Calculated properties

Formula; Space group; Case; Method; Result
MnLiF3; R-3; (11-20) plane strained biaxially by -1.5%; PET-OMat-S (machine-learned potential); "elastic strain energy 1.409 meV atom⁻¹; average of the two in-plane principal stresses (tension taken as positive) -1.324 GPa"
LiNbSO; Pmm2; -1.6% uniaxial strain along [100]; GGA-PBE; "mean density of states in a window of roughly ±0.2 eV centred on E_F 0.302 states/eV per atom; average Fermi velocity 2.788 10⁵ m/s; elastic strain energy 1.729 meV atom⁻¹; uniaxial stress (tension positive) -2.144 GPa"